Simulation summary

According to r2SCAN-D4//PBE0-D3(BJ), the gas-phase reaction SiH3(NHtBu) → SiH2 + tBuNH2 (remark: not checked against measurements) has a ΔH_298K for the reaction of 288.4 kJ/mol.
According to PBE0-D3(BJ), the gas-phase reaction CH2CHNH2 → C2H2 + NH3 (remark: not checked against measurements) has a ΔH_298K of reaction of 165.3 kJ/mol and a reaction entropy at 298 K and 1 bar of 126 J/(mol K).